First-principles data

With DFT (PBEsol), we obtain for Mo3Al [Pm-3n, cubic] (Cr3Si-type structure, in shear on (001) along [110], other stresses relaxed) (remark: not checked against measurements) an engineering shear strain γ at the ideal shear strength of 31.5 %. Calculations on RuO2 [P42/mnm] (rutile-type structure, in shear on (001) along [010], other stresses relaxed) with RPBE (remark: not checked against measurements) yield an engineering shear strain γ at the ideal shear strength of 36 %. With DFT (PBEsol), we obtain for Si [P63/mmc] (hexagonal-diamond structure, in shear on (0001) along [1-100], other stresses relaxed) (remark: not checked against measurements) an engineering shear strain γ at the ideal shear strength of 24.5 %.